DFT results

Q: What does HSE03 give for orthorhombic Mo3 Nb1 Ta1 W1 (Cmm2)?
A: The cell volume per atom is 16.2 Å³ per atom.

Task: estimate the PET-MAD-S 1.6+D3(BJ) (machine-learned potential) result for orthorhombic As1 Ge1 Se1 (Pnna) ((001)-plane biaxial strain: +3%, cell clamped out of plane).
Answer: lowest ω_opt(Γ) (< 0 if imaginary) 20.93 cm^-1

Task: estimate the r2SCAN result for triclinic Mg2 O3 S3 Sc1 W1 (P1).
Answer: average DOS within approximately ±0.4 eV of the Fermi level 0.240 states/eV per atom, highest Γ-point phonon frequency of the simulation cell 906.6 cm^-1 and ΔE_mix vs. R3 Mg2ScWO6 and R3 Mg2ScWS6 82.92 meV/atom

Task: estimate the WC result for cubic Pd3 Zn1 (Pm-3m) (-0.75% isotropic strain within the (001) plane).
Answer: average DOS within approximately ±0.2 eV of the Fermi level 1.016 states/eV per atom, mean carrier speed at the Fermi energy 3.591 10⁵ m/s, strain energy per atom 0.468 meV/atom and mean biaxial stress (tension positive) -0.810 GPa

Task: estimate the r2SCAN result for tetragonal Br1 Cl5 Mn1 Rb2 (I4mm).
Answer: lowest ω_opt(Γ) (< 0 if imaginary) 43.75 cm^-1

Q: What does PET-OMAD-S (machine-learned potential) give for tetragonal Ag1 Al1 Hg2 Te4 (I-42m)?
A: The bulk modulus K is 44 GPa.

Task: estimate the r2SCAN result for wolframite-type MgMoO4.
Answer: unit cell dimension a 4.690 Å, length of lattice vector b 5.700 Å, c 4.885 Å, theoretical density 4.686 g/cc, average nearest-neighbor distance 1.855 Å and conventional unit-cell parameter β 90.03 °

Task: estimate the PET-MAD-S 1.6 (machine-learned potential) result for hexagonal La1 Rh2 Zn3 (P6/mmm).
Answer: cell volume per atom 17.4 Å³ per atom

Q: What does r2SCAN give for cubic Ag1 Ni1 P1 (F-43m) (fixed CuNiP cell)?
A: The net magnetization is 0.00 μB per atom.

Task: estimate the r2SCAN result for monoclinic Ba2 Cd1 Mg1 Se6 Zn2 (C2/m) (+0.8% isotropic strain within the (010) plane).
Answer: theoretical direct gap Eg,dir 2.458 eV

Q: What does r2SCAN give for trigonal C1 Nb2 (P-3m1)?
A: The unit cell dimension a is 3.133 Å, the c is 4.982 Å, the theoretical density is 7.754 g/cc, the average nearest-neighbor distance is 2.197 Å, the shortest bond length from C to its first coordination sphere is 2.197 Å and the largest C–ligand distance in the first coordination shell is 2.197 Å.
Experiment gives it a = 3.128, c = 4.974 Å (Mo2C type, pseudohexagonal) and a density of 7.85 g/cm³ (Mo2C type, x-ray).

Task: estimate the HSE06+D3(BJ) result for monoclinic Ga2 In2 Se3 Te1 (Cm) (-1% isotropic strain within the (100) plane).
Answer: theoretical band-gap energy 1.38 eV

Task: estimate the GW (G₀W₀@r²SCAN) result for MgPdF6 (Fm-3m).
Answer: theoretical direct gap Eg,dir 5.564 eV

Q: What does HSE06 give for InAl3Ga3P4Sb3 (Cm) (-3% biaxial strain in the (001) plane)?
A: The theoretical direct gap Eg,dir is 0.846 eV, the strain energy per atom is 18.54 meV/atom and the mean biaxial stress (tension positive) is -4.158 GPa.

Q: What does LDA give for tetragonal Co3 Cu1 Ni2 (P4/mmm) (fixed PtNi2Co3 cell)?
A: The average DOS within approximately ±0.2 eV of the Fermi level is 1.375 states/eV per atom, the spin polarisation of the electronic states near the Fermi level is -77.18 % and the maximum site-projected spin moment is 1.688 μ_B.

Task: estimate the r2SCAN result for trigonal Hg2 Mg1 Te4 Zn1 (P3m1) (+1.12% shear deformation between [11-20] and [0001]) (remark: without LO-TO splitting).
Answer: ω_max(Γ) 262 cm^-1

Task: estimate the PET-OMat-S+D3(BJ) (machine-learned potential) result for tetragonal Al1 As4 Ga1 In2 (I-4).
Answer: formation energy per atom -0.25 eV/atom

Task: estimate the r2SCAN result for trigonal Ca1 Se3 Sr2 (P-3m1).
Answer: electron band mass 0.39 m_e

Q: What does rSCAN give for monoclinic As3 P1 Te6 (Pm) (remark: doubtful: it includes the strain energy of another functional's geometry)?
A: The formation energy per atom is 0.07 eV/atom.

Task: estimate the PBEsol result for orthorhombic Co6 Ge1 Si2 Zn3 (Cmmm) (+1% isotropic strain within the (001) plane).
Answer: cell volume per atom 11.0 Å³ per atom

Q: What does SCAN+rVV10 give for orthorhombic Mg1 O3 Ti1 (Cmc21) (remark: doubtful: it includes the strain energy of another functional's geometry)?
A: The formation energy per atom is -3.30 eV/atom.
Experimentally, Mg1 O3 Ti1 (geikielite, R-3) has a formation enthalpy of -375.8 kcal/mol.

Task: estimate the DSH result for tetragonal Bi3 O2 S3 (I4/mmm) ((001)-plane biaxial strain: +2.4%, cell clamped out of plane).
Answer: theoretical band-gap energy 0.90 eV

Q: What does LDA give for monoclinic Co1 Pd1 Zn10 (C2/m)?
A: The cell volume per atom is 12.5 Å³ per atom.

Q: What does PBEsol give for orthorhombic Au1 Cs1 Te1 (Cmcm)?
A: The electron band mass is 0.45 m_e.